NiIrPt2 (space group Cmmm) was studied in DFT (r2SCAN), where its magnitude of the spin contribution to the nickel magnetic moment in the presence of SOC equals 1.07 Bohr magnetons, its magnitude of the spin contribution to the iridium magnetic moment in the presence of SOC equals 0.21 Bohr magnetons, its magnitude of the spin contribution to the platinum magnetic moment in the presence of SOC equals 0.16 Bohr magnetons and its total spin moment M_spin with spin–orbit coupling (SOC) equals 1.53 μB per formula unit.

Within DFT (r2SCAN), Ba2ThPuO6 (space group I4/m) is found to have a magnitude of the spin contribution to the plutonium magnetic moment in the presence of SOC of 3.46 Bohr magnetons.

Within r2SCAN+rVV10, Rb2PaI5Br (space group I4mm) is found to have a magnitude of the spin contribution to the protactinium magnetic moment in the presence of SOC of 0.90 Bohr magnetons.

Cu2 Gd1 La1 O2 Te2 (space group P4mm) was studied in DFT (r2SCAN), where its magnitude of the spin contribution to the gadolinium magnetic moment in the presence of SOC equals 6.84 Bohr magnetons.